## H-saturated 3C-SiC(001) (2×1) surface, reaction NH3(g) + H* → NH2* + H2(g) (exchange with a surface group; the two bonds swap partners) at a surface Si atom, periodic surface cell, 1.52 nm²
r2SCAN+rVV10 results
d(N–Si) at the TS (bond formed): 1.86 Å
R(H-H) in the transition-state geometry, new bond: 1.39 Å
R(N-H) in the transition-state geometry, bond broken: 1.09 Å
R(Si-H) in the transition-state geometry, bond broken: 2.43 Å
lower bound on the magnitude of the imaginary frequency at the transition state: 141 cm^-1